Relaxed structures from a DFT study of a Si vacancy near the interface of SiO2 on Si(001) (model 3)

They can include metastable forms and reference structures, such as a clean host or a free molecule. Learned potentials proposed many of the starting structures, and made any amorphous part.

A periodic cell (H6O69Si132, charge +1, net moment 1 μB), relaxed in r2SCAN:
207
Lattice="10.8886 0 0 0 10.8886 0 0.5359 0.1607 30.0152" pbc="T T T"
O 2.809 8.2 0.147
O 8.319 2.706 0.248
Si 4.401 4.111 0.63
Si 1.657 7.107 0.602
Si 3.929 9.324 0.614
Si 1.279 1.303 0.714
Si 9.142 9.102 0.736
Si 7.247 1.567 0.776
Si 9.43 3.779 0.835
Si 7.449 7.382 0.763
Si 2.815 5.413 1.843
Si 5.572 8.214 1.936
Si 2.821 0.038 1.963
Si 8.314 5.522 1.968
Si 0.087 8.209 1.968
Si 5.67 2.772 2.058
Si 8.299 10.844 2.094
Si 10.926 2.623 2.183
Si 4.219 1.387 3.327
Si 1.483 4.094 3.321
Si 4.214 6.765 3.257
Si 1.451 9.57 3.345
Si 6.975 4.165 3.402
Si 9.707 6.792 3.376
Si 6.835 9.567 3.406
Si 9.624 1.265 3.52
Si 2.844 8.151 4.634
Si 2.848 2.742 4.691
Si 0.153 5.434 4.737
Si 5.543 5.467 4.722
Si 8.269 8.165 4.69
Si 5.523 0.04 4.763
Si 8.282 2.734 4.761
Si 0.138 10.844 4.819
Si 1.496 1.377 6.089
Si 6.905 1.389 6.114
Si 4.194 4.095 6.084
Si 9.671 4.072 6.098
Si 1.508 6.815 6.068
Si 6.914 6.818 6.078
Si 4.166 9.514 6.061
Si 9.62 9.492 6.112
Si 8.277 5.433 7.422
Si 11.005 8.139 7.442
Si 5.546 8.178 7.436
Si 2.829 10.883 7.437
Si 5.547 2.741 7.459
Si 11.017 2.711 7.464
Si 2.841 5.457 7.458
Si 8.274 10.89 7.458
Si 4.193 1.356 8.791
Si 9.643 1.355 8.83
Si 1.483 4.073 8.818
Si 6.926 4.087 8.814
Si 4.198 6.826 8.828
Si 9.64 6.774 8.787
Si 1.456 9.532 8.796
Si 6.899 9.532 8.812
Si 8.274 8.136 10.13
Si 2.858 2.709 10.169
Si 8.266 2.71 10.189
Si 10.974 5.407 10.157
Si 5.571 5.451 10.172
Si 2.822 8.207 10.179
Si 5.54 10.906 10.165
Si 11.002 10.871 10.189
Si 1.507 1.341 11.534
Si 4.235 4.066 11.527
Si 1.445 6.793 11.47
Si 6.928 6.81 11.541
Si 9.601 9.492 11.502
Si 6.882 1.357 11.552
Si 9.62 4.069 11.559
Si 4.171 9.594 11.558
Si 2.848 5.46 12.802
Si 10.94 8.092 12.845
Si 11.014 2.681 12.856
Si 8.236 5.416 12.944
Si 5.57 8.213 12.858
Si 8.204 10.807 12.861
Si 2.869 0.073 13.007
Si 5.568 2.734 12.965
Si 9.624 1.257 14.112
Si 1.514 4.092 14.138
Si 4.216 6.824 14.12
Si 1.436 9.435 14.141
Si 9.559 6.814 14.291
Si 6.849 9.516 14.333
Si 6.929 4.063 14.384
Si 4.227 1.483 14.451
Si 10.967 5.335 15.492
Si 2.912 8.166 15.509
Si 10.926 10.727 15.458
Si 8.378 2.593 15.568
Si 3.094 3.237 15.675
Si 8.125 8.057 15.71
Si 5.573 10.941 15.772
O 4.039 4.574 15.96
O 1.098 0.867 16.192
Si 5.652 4.933 16.236
Si 1.447 6.787 16.623
Si 10.102 3.614 16.794
Si 9.394 9.627 16.907
Si 4.022 9.608 16.953
Si 7.33 1.086 17.061
O 2.404 2.825 17.128
Si 0.934 2.091 17.245
Si 6.774 6.873 17.313
O 5.904 3.841 17.433
O 8.391 10.796 17.447
H 3.045 10.458 17.689
H 9.722 4.067 18.14
O 1.062 7.16 18.138
O 10.044 8.949 18.247
Si 5.37 8.426 18.416
O 7.052 1.834 18.495
O 0.519 1.385 18.636
Si 6.564 3.349 18.816
O 9.58 6.428 19.012
Si 10.641 7.647 19
O 7.759 4.376 19.22
Si 8.015 5.992 19.243
O 6.057 9.7 19.215
O 4.676 7.478 19.563
O 5.481 3.323 19.995
Si 10.945 1.246 20.181
O 9.339 1.081 20.419
O 11.171 8.098 20.445
O 4.764 0.832 20.524
Si 5.675 10.395 20.646
O 0.738 10.762 20.744
O 7.704 6.47 20.768
O 0.522 2.605 20.885
Si 4.657 2.376 21.021
O 3.123 2.829 20.993
Si 4.503 7.708 21.17
O 7.055 10.823 21.343
O 1.588 4.949 21.443
Si 10.991 9.413 21.391
O 2.993 7.281 21.536
O 4.835 9.271 21.474
Si 8.623 0.164 21.567
O 9.39 9.623 21.56
Si 1.731 3.327 21.662
O 5.494 6.777 22.029
Si 6.987 6.192 22.205
Si 2.32 6.062 22.364
O 5.303 2.553 22.494
O 6.972 4.608 22.56
O 0.808 9.149 22.805
O 8.819 0.851 23.007
O 3.49 5.237 23.114
O 1.562 2.855 23.188
O 7.68 6.995 23.42
Si 6.223 3.475 23.459
O 1.343 6.671 23.487
H 2.022 3.296 23.91
Si 0.665 8.052 23.986
O 7.237 2.513 24.261
O 10.013 7.741 24.253
Si 8.129 1.173 24.429
O 5.332 4.23 24.583
Si 3.964 5.079 24.644
Si 8.586 7.222 24.742
O 7.218 10.79 24.902
O 2.768 4.22 25.333
O 4.161 6.527 25.316
O 1.343 8.613 25.317
O 9.334 1.463 25.465
O 8.722 5.806 25.53
O 7.988 8.37 25.721
O 5.466 8.827 25.717
Si 6.907 9.562 25.926
H 2.857 10.571 25.866
O 0.769 2.698 26.158
Si 4.589 7.643 26.415
Si 2.169 9.416 26.452
Si 10.164 2.227 26.615
Si 2.046 3.566 26.625
O 9.36 3.593 26.984
Si 8.978 5.172 27
O 3.27 8.353 27.034
O 3.129 2.606 27.337
O 5.289 4.166 27.411
O 6.94 10.197 27.421
O 5.441 6.844 27.548
O 1.649 4.774 27.612
O 1.143 9.945 27.591
O 5.395 1.457 27.73
O 10.195 6.016 27.69
O 10.349 1.155 27.825
O 7.619 5.338 27.852
Si 4.581 2.822 28.006
Si 6.036 5.443 28.109
Si 6.155 0.235 28.488
Si 0.584 5.523 28.563
Si 11.031 10.762 28.565
O 9.925 9.736 29.177
O 1.371 6.732 29.293
H 7.699 7.302 29.346
O 5.09 10.196 29.289
O 7.209 0.919 29.497
O 4.428 3.107 29.596
O 10.911 4.451 29.626
O 5.768 5.354 29.714
H 2.352 2.413 29.752
O 0.931 0.373 29.883

A periodic cell (H6O69Si132, charge +2), relaxed in r2SCAN:
207
Lattice="10.8886 0 0 0 10.8886 0 0.5359 0.1607 30.0152" pbc="T T T"
O 8.322 2.68 0.248
O 2.808 8.17 0.157
Si 4.381 4.093 0.62
Si 1.654 7.079 0.605
Si 3.926 9.296 0.62
Si 1.271 1.269 0.708
Si 9.131 9.075 0.725
Si 7.242 1.545 0.766
Si 9.436 3.751 0.827
Si 7.44 7.353 0.758
Si 2.807 5.388 1.855
Si 5.568 8.182 1.941
Si 2.814 0.01 1.964
Si 5.66 2.749 2.046
Si 8.312 5.494 1.96
Si 0.078 8.184 1.964
Si 8.29 10.817 2.088
Si 0.038 2.595 2.183
Si 4.215 1.359 3.321
Si 1.478 4.062 3.326
Si 4.21 6.734 3.263
Si 1.444 9.542 3.343
Si 6.97 4.137 3.392
Si 9.702 6.764 3.371
Si 6.833 9.537 3.404
Si 9.62 1.236 3.514
Si 2.837 8.124 4.636
Si 2.841 2.705 4.692
Si 0.146 5.405 4.737
Si 5.542 5.434 4.725
Si 8.265 8.135 4.69
Si 8.276 2.705 4.756
Si 0.131 10.816 4.82
Si 5.518 10.899 4.76
Si 1.49 1.344 6.097
Si 6.901 1.356 6.109
Si 9.663 4.044 6.097
Si 4.193 4.051 6.08
Si 1.503 6.784 6.066
Si 6.91 6.791 6.08
Si 4.161 9.485 6.061
Si 9.617 9.461 6.111
Si 2.846 5.423 7.444
Si 8.267 5.402 7.425
Si 10.997 8.106 7.441
Si 5.542 8.152 7.442
Si 2.823 10.845 7.446
Si 5.539 2.693 7.464
Si 11.01 2.687 7.469
Si 8.268 10.858 7.455
Si 4.194 1.302 8.809
Si 9.629 1.327 8.828
Si 1.49 4.054 8.809
Si 6.909 4.052 8.808
Si 9.625 6.75 8.787
Si 4.204 6.778 8.822
Si 1.458 9.482 8.803
Si 6.896 9.509 8.821
Si 10.979 5.394 10.141
Si 8.254 8.105 10.142
Si 2.869 2.691 10.159
Si 8.237 2.679 10.184
Si 5.575 5.417 10.186
Si 2.824 8.135 10.178
Si 10.994 10.834 10.171
Si 5.534 10.853 10.208
Si 1.51 1.315 11.487
Si 4.231 4.043 11.547
Si 9.611 4.058 11.507
Si 1.438 6.755 11.495
Si 9.59 9.47 11.493
Si 6.853 1.354 11.586
Si 6.927 6.767 11.57
Si 4.201 9.457 11.579
Si 10.982 2.651 12.775
Si 2.812 5.391 12.832
Si 10.947 8.099 12.843
Si 8.182 10.777 12.85
Si 8.297 5.41 12.937
Si 2.876 10.89 12.906
Si 5.565 2.768 13.031
Si 5.546 8.068 12.974
Si 9.609 1.259 14.064
Si 1.461 3.989 14.136
Si 1.412 9.498 14.123
Si 4.068 6.736 14.278
Si 9.632 6.805 14.307
Si 6.881 9.465 14.333
Si 4.26 1.31 14.379
Si 7.035 4.08 14.414
Si 10.972 10.86 15.425
Si 2.523 2.406 15.536
Si 8.433 2.587 15.547
Si 11.019 5.311 15.541
O 4.61 5.778 15.522
Si 2.811 8.259 15.508
Si 8.326 8.199 15.71
Si 5.614 10.874 15.774
O 1.183 1.212 16.016
Si 6.005 5.267 16.22
Si 1.458 6.815 16.662
Si 10.038 3.683 16.875
Si 7.321 1.145 17.022
Si 4.034 9.59 16.962
Si 9.501 9.796 16.979
O 2.387 2.833 17.158
Si 0.864 2.215 17.402
O 5.661 4.164 17.386
Si 7.047 7.082 17.368
O 8.418 10.908 17.507
H 3.104 10.499 17.698
H 9.57 4.122 18.192
O 1.087 7.198 18.174
O 6.907 2.041 18.325
O 10.091 9.015 18.288
Si 5.44 8.461 18.412
O 0.472 1.208 18.58
Si 6.396 3.54 18.708
O 7.627 4.521 19.142
O 9.659 6.462 19.111
Si 10.69 7.707 19.055
O 6.059 9.784 19.179
Si 8.068 6.096 19.297
O 4.799 7.478 19.553
O 5.358 3.418 19.916
Si 10.926 1.249 20.174
O 9.326 1.11 20.422
O 4.771 0.893 20.474
O 11.234 8.179 20.483
Si 5.668 10.451 20.622
O 0.535 2.691 20.66
O 7.753 6.513 20.829
O 0.746 10.837 20.832
Si 4.638 2.43 20.986
O 3.091 2.826 21.031
Si 4.546 7.735 21.153
O 1.598 5.009 21.341
O 7.048 10.858 21.328
O 4.832 9.313 21.428
O 3.029 7.303 21.474
Si 11.001 9.468 21.452
Si 8.611 0.189 21.579
Si 1.677 3.389 21.578
O 9.391 9.655 21.559
O 5.518 6.824 22.051
Si 2.332 6.096 22.301
Si 7.004 6.227 22.252
O 5.343 2.593 22.426
O 6.987 4.641 22.584
O 0.789 9.204 22.874
O 8.806 0.874 23.014
O 1.34 2.938 23.08
O 3.471 5.244 23.068
O 1.347 6.704 23.413
Si 6.221 3.493 23.451
O 7.678 7.026 23.472
H 1.809 3.309 23.837
Si 0.674 8.048 24.005
O 7.209 2.513 24.263
O 10.031 7.708 24.28
Si 8.104 1.175 24.439
O 5.289 4.221 24.555
Si 3.921 5.071 24.608
Si 8.599 7.224 24.787
O 7.2 10.78 24.891
O 2.718 4.203 25.273
O 4.119 6.51 25.302
O 1.371 8.554 25.345
O 9.302 1.454 25.482
O 8.711 5.801 25.563
O 5.483 8.784 25.683
O 8.022 8.389 25.755
Si 6.903 9.551 25.922
H 2.844 10.553 25.862
O 0.754 2.671 26.129
Si 4.592 7.617 26.395
Si 2.182 9.393 26.467
Si 10.156 2.208 26.619
Si 2.026 3.554 26.588
O 9.368 3.579 27.003
Si 8.972 5.154 27.027
O 3.302 8.351 27.047
O 3.117 2.606 27.302
O 5.29 4.139 27.402
O 6.91 10.188 27.414
O 5.452 6.812 27.516
O 1.626 4.761 27.574
O 1.152 9.917 27.605
O 5.361 1.433 27.738
O 10.18 6.005 27.723
O 10.359 1.132 27.824
O 7.615 5.302 27.882
Si 4.559 2.809 27.994
Si 6.028 5.417 28.103
Si 6.135 0.22 28.489
Si 0.585 5.498 28.561
Si 11.027 10.734 28.565
O 9.914 9.708 29.168
O 1.385 6.697 29.293
H 7.68 7.277 29.343
O 5.087 10.174 29.303
O 7.199 0.907 29.486
O 4.393 3.101 29.584
O 10.931 4.415 29.626
H 2.34 2.364 29.731
O 5.737 5.343 29.707
O 0.908 0.335 29.9

A periodic cell (H6O69Si132, charge +1, net moment 1 μB), relaxed in r2SCAN:
207
Lattice="10.8886 0 0 0 10.8886 0 0.5359 0.1607 30.0152" pbc="T T T"
O 8.322 2.677 0.248
O 2.809 8.166 0.156
Si 4.378 4.093 0.624
Si 1.655 7.076 0.611
Si 3.926 9.293 0.626
Si 1.272 1.268 0.714
Si 9.134 9.075 0.733
Si 7.24 1.544 0.772
Si 9.434 3.748 0.832
Si 7.443 7.354 0.765
Si 2.807 5.386 1.858
Si 5.569 8.181 1.946
Si 5.659 2.75 2.047
Si 8.314 5.492 1.964
Si 0.08 8.181 1.968
Si 2.814 10.894 1.968
Si 8.289 10.817 2.091
Si 10.925 2.593 2.186
Si 4.215 1.357 3.325
Si 1.479 4.059 3.332
Si 4.212 6.731 3.269
Si 6.972 4.134 3.397
Si 9.704 6.761 3.377
Si 1.445 9.538 3.351
Si 6.834 9.535 3.411
Si 9.621 1.233 3.52
Si 2.84 8.121 4.641
Si 2.844 2.703 4.697
Si 0.148 5.402 4.742
Si 5.545 5.431 4.729
Si 8.268 8.133 4.695
Si 8.279 2.702 4.76
Si 0.133 10.814 4.824
Si 5.52 10.897 4.765
Si 1.493 1.342 6.103
Si 6.905 1.354 6.115
Si 4.197 4.049 6.086
Si 9.666 4.041 6.103
Si 1.506 6.781 6.072
Si 6.913 6.788 6.085
Si 4.164 9.482 6.068
Si 9.62 9.459 6.118
Si 2.849 5.42 7.448
Si 8.271 5.399 7.43
Si 5.546 8.149 7.447
Si 11.002 8.105 7.448
Si 5.544 2.692 7.469
Si 11.014 2.684 7.475
Si 2.827 10.842 7.45
Si 8.272 10.856 7.461
Si 4.197 1.302 8.812
Si 9.636 1.323 8.836
Si 1.496 4.051 8.816
Si 6.915 4.05 8.816
Si 9.631 6.746 8.793
Si 4.206 6.774 8.827
Si 1.462 9.48 8.811
Si 6.903 9.504 8.827
Si 10.987 5.393 10.147
Si 8.261 8.1 10.147
Si 2.874 2.687 10.165
Si 8.248 2.679 10.191
Si 5.577 5.414 10.189
Si 2.828 8.13 10.184
Si 11 10.833 10.181
Si 5.539 10.852 10.208
Si 1.519 1.315 11.499
Si 9.623 4.056 11.517
Si 1.442 6.751 11.508
Si 9.603 9.459 11.501
Si 6.86 1.351 11.588
Si 4.233 4.041 11.554
Si 6.931 6.76 11.572
Si 4.206 9.459 11.579
Si 11.002 2.659 12.792
Si 2.818 5.386 12.843
Si 8.192 10.773 12.846
Si 8.312 5.416 12.938
Si 10.952 8.095 12.862
Si 2.872 10.875 12.912
Si 5.573 2.763 13.035
Si 5.551 8.07 12.967
Si 9.626 1.245 14.058
Si 1.447 9.464 14.149
Si 1.458 4.008 14.172
Si 4.071 6.754 14.277
Si 9.654 6.774 14.326
Si 6.893 9.459 14.328
Si 4.267 1.298 14.376
Si 7.065 4.063 14.407
Si 10.989 10.841 15.414
Si 2.536 2.4 15.534
Si 8.464 2.577 15.544
O 4.666 5.76 15.464
Si 11.079 5.381 15.592
Si 2.757 8.176 15.554
Si 8.342 8.19 15.698
Si 5.622 10.86 15.77
O 1.188 1.203 16.007
Si 6.034 5.256 16.2
Si 10.07 3.702 16.843
Si 1.735 6.563 16.886
Si 4.031 9.553 16.922
Si 7.339 1.134 17.007
Si 9.519 9.78 16.972
O 2.408 2.796 17.164
Si 0.87 2.211 17.387
O 5.677 4.157 17.371
Si 7.056 7.079 17.358
O 8.432 10.894 17.5
H 3.132 10.474 17.684
H 9.577 4.09 18.171
O 6.919 2.029 18.314
O 1.133 7.186 18.27
O 10.103 9.004 18.286
Si 5.439 8.458 18.39
O 0.468 1.209 18.574
Si 6.41 3.531 18.689
O 7.634 4.513 19.14
O 9.663 6.455 19.111
Si 10.711 7.694 19.052
O 6.058 9.779 19.173
Si 8.076 6.091 19.281
O 4.81 7.478 19.548
O 5.37 3.408 19.901
Si 10.916 1.252 20.159
O 9.315 1.126 20.415
O 4.751 0.889 20.468
O 11.185 8.176 20.513
Si 5.659 10.452 20.605
O 0.531 2.689 20.66
O 7.749 6.505 20.819
O 0.722 10.839 20.83
Si 4.637 2.431 20.966
O 3.092 2.842 21.017
Si 4.55 7.736 21.139
O 1.588 5.014 21.337
O 7.029 10.884 21.321
O 4.833 9.314 21.425
O 3.03 7.309 21.464
Si 10.97 9.476 21.453
Si 8.592 0.213 21.57
Si 1.675 3.393 21.565
O 9.364 9.678 21.579
O 5.515 6.827 22.051
Si 7.002 6.227 22.237
Si 2.322 6.108 22.284
O 5.334 2.596 22.415
O 6.981 4.642 22.585
O 0.763 9.227 22.882
O 8.782 0.908 23.005
O 1.35 2.941 23.073
O 3.457 5.257 23.064
Si 6.205 3.496 23.443
O 1.338 6.72 23.397
O 7.679 7.02 23.464
H 1.815 3.326 23.824
Si 0.665 8.059 23.997
O 7.182 2.52 24.275
O 10.029 7.708 24.294
Si 8.088 1.188 24.435
O 5.272 4.226 24.546
Si 3.909 5.081 24.6
Si 8.592 7.224 24.782
O 7.195 10.785 24.89
O 2.707 4.215 25.271
O 4.112 6.516 25.302
O 1.373 8.555 25.338
O 9.29 1.465 25.477
O 8.703 5.804 25.566
O 8.009 8.389 25.748
O 5.473 8.792 25.687
Si 6.896 9.556 25.919
H 2.844 10.552 25.864
O 0.749 2.671 26.129
Si 4.586 7.62 26.396
Si 2.177 9.392 26.465
Si 10.149 2.21 26.617
Si 2.021 3.557 26.584
O 9.366 3.582 27.003
Si 8.969 5.157 27.028
O 3.296 8.351 27.049
O 3.117 2.611 27.294
O 5.292 4.138 27.4
O 6.908 10.191 27.412
O 5.449 6.812 27.513
O 1.621 4.761 27.574
O 1.143 9.918 27.598
O 5.355 1.432 27.74
O 10.179 6.006 27.724
O 10.35 1.128 27.816
O 7.613 5.304 27.885
Si 4.556 2.811 27.994
Si 6.025 5.417 28.105
Si 6.133 0.22 28.493
Si 0.582 5.496 28.565
Si 11.023 10.735 28.565
O 9.914 9.709 29.171
O 1.385 6.693 29.296
H 7.683 7.28 29.349
O 5.087 10.17 29.305
O 7.198 0.909 29.486
O 4.389 3.105 29.581
O 10.926 4.41 29.625
H 2.344 2.366 29.74
O 5.732 5.345 29.706
O 0.912 0.343 29.89

A periodic cell (H6O69Si132, charge -1, net moment 1 μB), relaxed in r2SCAN:
207
Lattice="10.8886 0 0 0 10.8886 0 0.5359 0.1607 30.0152" pbc="T T T"
O 2.811 8.184 0.152
O 8.321 2.691 0.251
Si 4.394 4.106 0.639
Si 1.659 7.092 0.618
Si 3.928 9.31 0.63
Si 1.279 1.289 0.724
Si 9.142 9.094 0.744
Si 7.244 1.556 0.785
Si 9.431 3.764 0.844
Si 7.452 7.371 0.775
Si 2.815 5.401 1.862
Si 5.573 8.2 1.95
Si 2.817 0.022 1.976
Si 8.317 5.508 1.977
Si 0.087 8.196 1.978
Si 5.666 2.762 2.062
Si 8.295 10.832 2.104
Si 10.925 2.607 2.193
Si 4.22 1.371 3.338
Si 1.485 4.074 3.338
Si 4.22 6.749 3.277
Si 6.977 4.148 3.412
Si 9.71 6.776 3.388
Si 1.452 9.552 3.362
Si 6.838 9.551 3.421
Si 9.626 1.249 3.534
Si 2.851 2.722 4.709
Si 5.55 5.448 4.74
Si 2.847 8.135 4.654
Si 8.273 8.148 4.707
Si 8.284 2.717 4.775
Si 0.155 5.417 4.753
Si 0.139 10.828 4.835
Si 5.525 10.912 4.778
Si 1.502 1.356 6.11
Si 6.908 1.371 6.131
Si 4.2 4.074 6.101
Si 9.674 4.054 6.115
Si 1.511 6.796 6.087
Si 6.924 6.799 6.099
Si 4.171 9.497 6.081
Si 9.625 9.472 6.131
Si 8.289 5.414 7.449
Si 0.135 2.694 7.483
Si 5.551 2.72 7.48
Si 2.848 5.436 7.473
Si 11.01 8.12 7.464
Si 5.551 8.156 7.456
Si 2.834 10.862 7.462
Si 8.277 10.871 7.474
Si 4.201 1.333 8.818
Si 9.649 1.334 8.846
Si 1.495 4.054 8.837
Si 6.929 4.07 8.834
Si 9.658 6.75 8.821
Si 4.205 6.799 8.849
Si 1.466 9.504 8.823
Si 6.907 9.509 8.831
Si 2.87 2.697 10.192
Si 8.273 2.693 10.203
Si 5.575 5.429 10.2
Si 11.009 5.392 10.195
Si 8.276 8.109 10.152
Si 2.827 8.17 10.206
Si 5.541 10.871 10.19
Si 11.008 10.85 10.205
Si 1.515 1.328 11.543
Si 1.492 6.75 11.542
Si 9.618 9.456 11.517
Si 6.885 1.336 11.561
Si 4.233 4.056 11.569
Si 9.63 4.054 11.57
Si 6.923 6.795 11.571
Si 4.187 9.542 11.587
Si 11.027 2.671 12.866
Si 8.253 5.406 12.949
Si 2.925 5.466 12.912
Si 5.532 8.143 12.917
Si 10.954 8.066 12.868
Si 8.212 10.78 12.853
Si 5.581 2.712 12.98
Si 2.855 10.913 12.994
Si 9.645 1.214 14.097
Si 1.506 4.079 14.171
Si 1.482 9.373 14.171
Si 9.591 6.767 14.321
Si 6.859 9.486 14.315
Si 4.219 1.419 14.425
Si 6.96 4.049 14.385
Si 4.404 6.677 14.354
Si 10.939 10.676 15.438
Si 8.409 2.576 15.523
Si 2.891 8.06 15.51
Si 11.047 5.391 15.558
Si 3.07 3.131 15.666
Si 8.157 8.062 15.695
Si 5.58 10.902 15.751
O 4.043 4.404 15.914
Si 5.588 5.069 16.058
O 1.085 0.836 16.177
Si 10.118 3.62 16.75
Si 1.723 6.546 16.849
Si 4.016 9.546 16.903
Si 9.396 9.634 16.904
Si 7.331 1.101 17.003
O 2.41 2.731 17.142
Si 0.913 2.065 17.22
Si 6.812 6.884 17.286
O 5.935 4.021 17.357
O 8.39 10.816 17.439
H 3.089 10.43 17.668
H 9.685 4.003 18.107
O 1.098 7.207 18.217
O 10.013 8.964 18.271
O 7.01 1.905 18.403
Si 5.409 8.431 18.371
O 0.479 1.354 18.615
Si 6.539 3.437 18.706
O 9.608 6.427 19.038
Si 10.656 7.662 18.992
O 7.745 4.407 19.235
Si 8.029 6.022 19.215
O 6.064 9.724 19.198
O 4.734 7.492 19.558
O 5.447 3.365 19.901
Si 10.914 1.269 20.152
O 9.308 1.125 20.42
O 4.743 0.866 20.481
O 11.128 8.126 20.473
Si 5.658 10.429 20.602
O 0.507 2.639 20.836
O 7.715 6.501 20.763
O 0.695 10.803 20.77
Si 4.657 2.421 20.938
O 3.116 2.864 20.973
Si 4.529 7.742 21.144
O 7.017 10.882 21.34
O 1.582 4.985 21.404
Si 10.944 9.445 21.385
O 3.013 7.313 21.514
O 4.827 9.312 21.457
Si 8.587 0.203 21.55
Si 1.715 3.36 21.609
O 9.343 9.66 21.568
O 5.505 6.83 22.053
Si 7 6.232 22.185
Si 2.317 6.1 22.316
O 5.313 2.599 22.418
O 6.977 4.651 22.574
O 0.753 9.198 22.817
O 8.792 0.879 23.004
O 1.524 2.901 23.144
O 3.468 5.266 23.095
Si 6.206 3.5 23.419
O 1.334 6.707 23.442
O 7.706 7.018 23.418
H 1.999 3.339 23.855
Si 0.666 8.078 23.97
O 7.195 2.527 24.25
O 10.035 7.745 24.32
Si 8.097 1.195 24.416
O 5.297 4.227 24.555
Si 3.943 5.09 24.615
Si 8.588 7.235 24.747
O 7.195 10.806 24.906
O 2.746 4.236 25.316
O 4.149 6.527 25.315
O 1.389 8.628 25.289
O 9.298 1.484 25.464
O 8.707 5.819 25.547
O 7.979 8.385 25.724
O 5.456 8.828 25.717
Si 6.895 9.572 25.922
H 2.877 10.584 25.907
O 0.759 2.692 26.147
Si 4.584 7.638 26.412
Si 2.177 9.417 26.454
Si 10.151 2.228 26.607
Si 2.034 3.571 26.605
O 9.364 3.6 26.991
Si 8.973 5.178 27.01
O 3.27 8.349 27.044
O 3.122 2.617 27.32
O 5.293 4.159 27.407
O 6.924 10.2 27.421
O 5.441 6.837 27.54
O 1.629 4.771 27.598
O 1.127 9.93 27.579
O 5.373 1.448 27.739
O 10.187 6.02 27.708
O 10.341 1.144 27.808
O 7.615 5.33 27.866
Si 4.569 2.824 28.004
Si 6.03 5.437 28.112
Si 6.143 0.232 28.497
Si 0.579 5.514 28.573
Si 11.025 10.756 28.559
O 9.922 9.733 29.18
O 1.378 6.713 29.302
O 5.087 10.185 29.3
H 7.7 7.296 29.356
O 7.203 0.921 29.494
O 4.413 3.115 29.59
O 10.909 4.431 29.625
O 5.754 5.351 29.713
H 2.359 2.401 29.767
O 0.937 0.374 29.863
